Simulation summary

θ-Al2O3 (space group C2/m), N on O's site next to a vacancy of Al, charge 0, spin 1, on the Al site with 4 O at a mean 1.77 Å and the O site with 3 Al at a mean 1.83 Å, about Cs symmetry, nucleus: Al with 4 O at 1.76 to 1.84 Å and 1 N at 2.30 Å, 2.3 Å from the atom with the most spin, mean of 2 alike
functional: HSE06
aluminum-27 nuclear quadrupole coupling eQV_zz/h: 6.62 MHz
asymmetry of the EFG tensor: 0.70
Voronoi spin population of the atom: 0.012 electrons
site-projected net spin of s character (PAW sphere): -0.001 electrons
p contribution to the site's PAW-sphere spin magnetisation: 0.002 electrons
d-orbital spin population in the atom's PAW sphere: 0.004 electrons

monoclinic hafnium oxide, nearest-neighbor Si_Hf–S_O pair, charge -1, spin 1/2, on the O site with 4 Hf at a mean 2.20 Å, about C1 symmetry, nucleus: S with 1 Si at 2.26 Å and 3 Hf at 2.46 to 2.50 Å, part of the defect, 2.26 Å from the atom with the most spin
functional: HSE06
remark: this charge is never the stable one
³³S quadrupolar coupling constant C_Q: -12.9 MHz
asymmetry of the EFG tensor: 0.13
Voronoi spin population of the atom: 0.143 electrons
site-projected net spin of s character (PAW sphere): 0.023 electrons
p contribution to the site's PAW-sphere spin magnetisation: 0.029 electrons
d-orbital spin population in the atom's PAW sphere: 0.025 electrons

CH₂CHCH₂ adsorbed on Si-terminated IrSi(011) (axes b < a < c) carrying 15.3 preadsorbed Si per nm², slab cell with a surface area of 1.57 nm²
functional: r²SCAN+rVV10//rev-vdW-DF2
remark: the same calculation in rev-vdW-DF2 missed its lab check on clean surfaces; the surface itself rearranges; an adsorbed state may be short-lived; the layer is metastable
formation energy with CH₄(g) and H₂(g) as reference states: 1.94 eV
change in adsorbate binding energy from the clean surface (positive = weakened, negative = strengthened): 0.03 eV

amorphous In-Ga-Zn oxide (In:Ga:Zn = 1:4:1), O atom (bonded to 1 In, 1 Ga and 1 Zn; 2.97 Å from the defect) at an O vacancy holding two H (charge 0; as two H on metals; the missing O was bonded to 1 In, 1 Ga and 2 Zn; nearest metals Zn at 1.9 Å, Zn at 2.0 Å, In at 2.2 Å, Ga at 2.3 Å and Ga at 3.6 Å)
functional: HSE06 on r²SCAN geometries
remark: such values missed their lab check; a learned potential made the glass; includes a lasting rearrangement of the glass
nuclear quadrupole coupling constant C_Q of ¹⁷O: 5.46 MHz

ordinary Al-O bond near the interface of Al₂O₃ with 4H-SiC(0001), 1.3 Å into the amorphous Al2O3 from interface 1, the Si face, (0001), of 4H-SiC against Al2O3, total charge 0, reaction: Al-O + H2O → Al-OH + H-O
functional: HSE06 + transition-state theory with a kT/h prefactor
remark: one path at one site in one model; an end point may not be fully relaxed; r2SCAN's zero-point terms may not suit the hybrids; not checked against measurements
log10 of the zero-point-energy-corrected forward reaction frequency in Hz (s⁻¹) at 125 °C: -2.8
log10 of the zero-point-energy-corrected forward reaction frequency in Hz (s⁻¹) at 400 °C: 3.8
log10 of the ZPE-corrected reverse rate constant in s⁻¹ at 125 °C: 10.7
log10 of the ZPE-corrected reverse rate constant in s⁻¹ at 400 °C: 11.9

gaseous HfF(NH3), name: amminefluorohafnium
functional: binary-encounter-Bethe (BEB) theory on G0W0 levels//ωB97X-D3(BJ)
remark: not checked against measurements
electron-impact ionization rate constant (Maxwellian EEDF, T_e = 2 eV): 4e-15 m³/s
electron-impact ionization rate constant (Maxwellian EEDF, T_e = 3 eV): 1.4e-14 m³/s
electron-impact ionization rate constant (Maxwellian EEDF, T_e = 5 eV): 4.5e-14 m³/s
electron-impact ionization rate constant (Maxwellian EEDF, T_e = 10 eV): 1.3e-13 m³/s

bare In₀.₅Ga₀.₅As(110) slab, etch step CH3Cl(g) → CH3 (on 1 As) + Cl (on 1 In) (CH3Cl breaking its C-Cl bond), A_cell = 1.46 nm²
functional: rev-vdW-DF2//r²SCAN+rVV10
remark: not checked against measurements; the alloy is an ordered stand-in
energy barrier from the adsorbed reactants to the transition state: 0.59 eV
TS energy relative to isolated reactants: 0.12 eV
reverse barrier: 1.43 eV
overall forward barrier (maximum energy rise between any two states in reaction order): 0.59 eV

an O vacancy in amorphous In-Zn oxide (In:Zn = 1:2), 156-atom sample no. 5
functional: r²SCAN
remark: a learned potential made the glass; not checked against measurements
all-O-site mean energy relative to the global minimum found, q = +2, each site only locally optimized: 1.48 eV

aqueous species Al(C₆H₄O₂)₃³⁻, octahedral, singlet, ligand bound by 6 phenolic O; ligand, in any protonation state: catecholate
functional: B3LYP-D4/C-PCM with 12 explicit outer waters
mean interatomic distance from Al to the ligand's phenolic O: 1.919 Å
number of solute–H···OH₂ hydrogen bonds to the outer waters: 0.00
number of HOH···solute hydrogen bonds from the outer waters: 9

Al₂SbAs (space group P-4m2, no. 115), Taᵢ, alloy with an ordered atomic arrangement
functional: DD-RSH-CAM
remark: a lower state may be missing; this method missed its lab check on levels
emission linewidth at 300 K for hole capture by the +1 charge state: 0.22 eV

tantalum (Ta) (space group Im-3m, no. 229), rhodium atoms randomly occupying tantalum lattice sites, 12.0 for every 100 atomic sites of the perfect crystal
functional: PBEsol
typical spacing from one rhodium atom to the closest other rhodium atom: 3.06 Å
typical nearest-neighbor distance from Rh to Ta: 2.73 Å
typical spacing from one tantalum atom to the closest other tantalum atom: 2.78 Å

gaseous c-C4F7, name: heptafluorocyclobutyl radical
functional: binary-encounter-Bethe (BEB) theory on G0W0 levels//ωB97X-D3(BJ)
remark: not checked against measurements
total electron-impact ionization cross section at 12 eV: 0.0405 Å²
total electron-impact ionization cross section at 15 eV: 0.273 Å²
total electron-impact ionization cross section at 20 eV: 1.63 Å²
total electron-impact ionization cross section at 30 eV: 5.73 Å²
total electron-impact ionization cross section at 50 eV: 10.6 Å²
total electron-impact ionization cross section at 70 eV: 12.8 Å²

the reaction 2 RuH2(PF3)4(g) + 3 SiCl4(g) + 4 H2(g) → Ru2Si3(s) + 8 PF3(g) + 12 HCl(g)
functional: ωB97M(2) with measured sublimation enthalpies and rev-vdW-DF2's formation energy of the solid
remark: the same calculation in ωB97M-V missed its lab check
ΔH_rxn(298 K): 10.97 eV

6-fold site of α-AlF₃(01-12), reaction AlCl2* + F* + HCl(g) → AlCl3* + HF(g) at a top Al atom (originally bonded to 6 F), 1.92 nm² slab cell
functional: HSE06-D3(BJ)//r²SCAN+rVV10
remark: not checked against measurements; a state may be metastable
ΔE_uptake of the ligand: 1.06 eV

a-In–Ga–Zn–O with cation ratio In:Ga:Zn = 2:1:3, O atom (bonded to 2 In and 2 Zn; to 2 In and 1 Zn without the defect; 3.45 Å from the defect) at interstitial H (charge -1; as H on metal; nearest metals Ga at 1.6 Å, In at 2.1 Å, In at 2.9 Å, Zn at 3.4 Å and Ga at 3.7 Å)
functional: r²SCAN
remark: not checked against measurements; a learned potential made the glass; usually not the lowest form at this charge; includes a lasting rearrangement of the glass; without the cell's charged background, about 0.2 eV higher per unit of positive charge; with the core hole its sign may differ
initial-state O 1s core-level binding energy shift relative to the O average in the defect-free film: 0.57 eV
O 1s binding energy shift in the initial-state approximation, relative to the same atom without the defect: 0.32 eV

wurtzite-type ZnO containing Ge at 2.08% of cation sites and charge-balancing cation vacancies at 2.08% of cation sites, zero stress, single Zn₄₆GeO₄₈ SQS, homogeneous polarization switching via the nonpolar h-BN-like phase
functional: PBEsol
remark: the same calculation in r2SCAN+rVV10 missed its lab check; real films switch at far lower fields
ideal coercive field from the steepest point of the switching energy profile, forward: 18.4 MV/cm
intrinsic coercive field from the maximum slope of the switching path, backward: 17.6 MV/cm

V_As–H pair near the Al₂O₃/In₀.₅Ga₀.₅As(001) heterointerface, cation-terminated substrate, interface 1 (cation-terminated upper (001) face of In₀.₅Ga₀.₅As under Al₂O₃), 7.9 Å into In₀.₅Ga₀.₅As
functional: r²SCAN
remark: one site in one model; a metastable level in HSE06; the same calculation in HSE06 missed its lab check
trap energy E_T − E_V for the +2/+1 transition, with respect to the In₀.₅Ga₀.₅As valence band: 0.16 eV

amorphous oxide of Ga and Zn in the atomic ratio 5:1, O atom (neighbours Ga at 1.81 Å (which has 4 O), Ga at 1.90 Å (3 O), Zn at 1.96 Å (4 O); 3.1 Å from the defect) at an O vacancy (charge 0; the missing O was bonded to 3 Ga; nearest metals Ga at 1.5 Å, Ga at 1.5 Å, Ga at 2.4 Å, Ga at 2.9 Å and Ga at 3.3 Å)
functional: LAK with a full core hole on r²SCAN geometries
remark: such values missed their lab check; a learned potential made the glass
chemical shift of the O K absorption edge onset vs. the same atom with the defect absent: -0.49 eV
O K-edge XAS spectral centroid relative to that of the same atom in the absence of the defect: 0.09 eV

zinc-blende GaP (space group F-43m), Ni on Ga's site, net spin 2 μB at charge -1 and 1 μB at charge -2
functional: HISS
ΔQ in the one-dimensional configuration coordinate diagram (-1/-2): 1.73 amu^½ Å
max. atomic displacement, -1/-2: 0.12 Å

Ta₂AlC (space group P6₃/mmc, no. 194), Ge_Ta
functional: RPBE on r²SCAN geometries
remark: not checked against measurements
Ge impurity formation energy, referenced to bulk Ge and bulk Ta: 3.93 eV

GaMe3 adsorbed on fluorinated bixbyite Y2O3(111), with 9.3 F per nm², coverage 0.52 per nm², intact
functional: r²SCAN+rVV10
remark: not checked against measurements; one of several forms of this termination
binding energy to the surface (negative if bound): -1.50 eV

a-In–Ga–Zn–O with cation ratio In:Ga:Zn = 5:1:6, O atom (bonded to 2 In and 1 Zn; to 3 In and 1 Zn without the defect; 3.02 Å from the defect) at interstitial H (charge +1; as a hydroxyl; nearest metals Zn at 2.2 Å, In at 2.5 Å, Zn at 2.5 Å, In at 2.5 Å and In at 2.6 Å)
functional: LAK on r²SCAN geometries
remark: such values missed their lab check; a learned potential made the glass
nuclear quadrupole coupling constant C_Q of ¹⁷O: 2.96 MHz

nickel monosilicide (NiSi) (space group Pnma, no. 62), interstitial vanadium diffusion, b is the shortest and c the longest lattice vector
functional: RPBE on r²SCAN geometries
m_V at the TS: 0.99 Bohr magnetons

rutile TiO2 (space group P42/mnm), Ru on Ti's site, net spin 3 μB at charge +1 and 2 μB at charge 0, in a metastable form at charge +1
functional: DD-r²SCAN
remark: depends on the cell's size; such values missed their lab check
Franck–Condon energy E_FC in final charge state +1, from the ground-state geometry of initial charge state 0: 0.83 eV
HR factor, q = +1, starting at the q = 0 geometry: 17
effective phonon energy ħΩ in charge state +1, along the +1/0 configuration coordinate: 40 meV
Franck–Condon energy E_FC in final charge state 0, from the ground-state geometry of initial charge state +1: 0.84 eV
HR factor, q = 0, starting at the q = +1 geometry: 18
effective phonon energy ħΩ in charge state 0, along the +1/0 configuration coordinate: 39 meV